Simulation summary

Within LAK on r²SCAN geometries, an O atom (bonded to 2 In and 3 Zn; to 2 In and 2 Zn without the defect; 3.07 Å from the defect) at an O vacancy holding two H (charge 0; as two H on metals; the missing O was bonded to 1 In and 2 Zn; nearest metals Zn at 2.2 Å, In at 2.2 Å, Zn at 2.4 Å, In at 2.9 Å and Zn at 3.2 Å) in a-InGaZnO (In:Ga:Zn = 2:1:3) (remark: such values missed their lab check; a learned potential made the glass; the sign means little, as η is near 1) is found to have a quadrupole coupling C_Q of ¹⁷O of -1.93 MHz.

Within transition-state theory on rev-vdW-DF2//r²SCAN+rVV10, MoOF4 adsorbed on a full inhibitor layer of acetic acid (bound by AcOH + OH* → C2H3O2* + H2O; 3.4 per nm²) on amorphous SiO2 with 4.1 OH per nm² (1.45 nm² cell) (remark: not checked against measurements; one patch of a glass that a learned potential made; the slab has a lower form; with estimated vibrations) is found to have a Arrhenius activation energy of molecular desorption (400 °C) of 0.86 eV, a log10 of the rate constant of molecular desorption in s⁻¹ (250 °C) of 9.6, a log10 of the rate constant of molecular desorption in s⁻¹ (400 °C) of 11.5 and a log10 of the rate constant of molecular desorption in s⁻¹ (550 °C) of 12.6.

Within r²SCAN+rVV10, the etch step HF(g) → F (on 1 Ga) + H (on 1 O) (HF splitting its H-F bond, starting over Ga and O) on bare a-InGaZnO4 slab (1.16 nm² cell) (remark: not checked against measurements; one patch of a glass that a learned potential made; other bonds change too) is found to have an energy of the same dissociation (from the separated reactants to its lowest product found, which may be bonded otherwise than in the equation) of -1.96 eV.

Within ωB97M-V//ωB97X-D3(BJ), the gas-phase dissociation SiCl2(NEt2)⁻ → SiCl2⁻ + NEt2 (remark: not checked against measurements) is found to have a dissociation energy at 0 K of 3.41 eV.

Within a collision-limit estimate on ωB97M-V//PBE0-D3(BJ), the gas-phase reaction TiCl3(OH) → TiCl2(OH) + Cl (remark: not checked against measurements) is found to have a log10 of an upper bound on the high-pressure rate constant in s⁻¹ (200 °C) of -22.9, a log10 of an upper bound on the high-pressure rate constant in s⁻¹ (300 °C) of -16.0 and a log10 of an upper bound on the high-pressure rate constant in s⁻¹ (400 °C) of -11.1.

BaO (rock salt) (stress-free, space group Fm-3m, pseudocubic axes a ≤ b ≤ c, single domain at 0 K and fixed strain) was studied in r²SCAN+rVV10 with PBEsol's Born charges and ε∞ (remark: the soft mode is very sensitive to the pseudopotentials), where its static permittivity along a equals 53.1, its static permittivity along b equals 53.1 and its static permittivity along c equals 53.1.

interstitial O2 in amorphous Ga-Zn-O (Ga:Zn = 1:1) (at a site beside a void where it rests at charge 0 as a triplet O2 molecule, with O bonded to no metal, and O bonded to no metal, Fermi level at the conduction band minimum, against O2 gas) was studied in HSE06 (remark: a learned potential made the glass; not checked against measurements, and a related check on crystals missed; without dispersion; one site in one model), where its formation energy (charge 0) equals 0.81 eV, its formation energy (charge -1) equals -0.22 eV and its formation energy (charge -2) equals -1.12 eV.

the coincidence interface of Mo(110) with β-Si3N4(0001) (matched at 15:2 surface cells, rotated by 19.5°, Si3N4 strained by 3.6% and 1.5%) was studied in RPBE (remark: not checked against measurements; an idealized interface; the partner is strained, as a thick film wouldn't be; a lower structure may exist), where its work of cleaving inside the Mo, leaving its interfacial layer attached equals 5.11 J/m².

Within r²SCAN, an O atom (bonded to 2 In and 2 Zn; 3.09 Å from the defect) at interstitial H (charge -1; as a hydroxyl; nearest metals Zn at 2.3 Å, In at 2.6 Å, Ga at 2.7 Å, In at 2.8 Å and Ga at 2.8 Å) in amorphous In-Ga-Zn oxide (In:Ga:Zn = 1:1:4) (remark: not checked against measurements; a learned potential made the glass; it may ionize in a larger cell; metals trap two of the electrons, and in HSE06 such forms are almost never as stable as charge +1; without the cell's charged background, about 0.2 eV higher per unit of positive charge; with the core hole its sign may differ) is found to have an initial-state O 1s binding-energy shift (relative to its element's mean in the defect-free film) of 0.56 eV and an initial-state O 1s binding-energy shift (relative to the same atom without the defect) of 0.11 eV.

An In atom (bonded to 5 O at 2.08 to 2.19 Å) in amorphous indium-gallium oxide (3:1 In:Ga) (defect-free, quenched sample 1) was studied in r²SCAN with semicore states (remark: such values missed their lab check, which had only other elements; a learned potential made the glass), where its quadrupole coupling C_Q of ¹¹⁵In equals -173 MHz.

Within CCSD(T)//PBE0-D3(BJ), the gas-phase reaction CH3CHCHC(CH3)O → CH3C(O)CHCHCH2 + H (remark: not checked against measurements) is found to have a reaction enthalpy at 298 K of 356.3 kJ/mol.

Within r²SCAN, Sc on Si's site paired with one Si vacancy in scandium monosilicide (Cmcm) (remark: this method missed its lab check on diffusion in compounds; uses lower magnetic states in which it wasn't relaxed) is found to have an effective formation energy (stoichiometric crystal at 300 °C) of 5.02 eV.

Within rev-vdW-DF2, a substitutional Ge atom in the top layer of Cu(111) is found to have a height of Ge above the clean surface's top atoms of 0.30 Å, a displacement of Ge from the lattice site of 0.30 Å, a distance from Ge to the nearest Cu of 2.57 Å, a Bader charge of Ge of -0.01 e and a largest displacement of a host atom of 0.02 Å.

Within r²SCAN+rVV10, the reaction MoCl5 → MoCl4* + Cl* at a full inhibitor layer of aniline (bound by aniline → C6H6N* + ½ H2; 2.0 per nm²), less one molecule per cell, on bare W(110) (1.48 nm² cell) is found to have a reacting Mo-Cl distance at the transition state of 2.91 Å, a reacting Mo-W distance at the transition state of 2.66 Å and a reacting Cl-W distance at the transition state of 2.46 Å.

Randomly placed Ru atoms on Al sites in ruthenium aluminide (Pm-3m) (11.8 per 100 lattice sites, or 24% of the Al sites, atoms at rest, averaged over directions) was studied in LDA + Kubo-Greenwood on PBEsol geometries (remark: not checked against measurements; run without spin, though such a defect may be magnetic), where its residual resistivity equals 128 μΩ cm and its residual resistivity per defect concentration equals 11 μΩ cm per % of sites.

Within r²SCAN+rVV10//rev-vdW-DF2, CH3NHCH* dissociation to CH3NHC* + H* on Ni-terminated δ-Ni2Si(100) (cell axes ordered b < a < c) (remark: the same calculation in rev-vdW-DF2 missed its lab check) is found to have an activation barrier from the adsorbed reactant of 0.78 eV.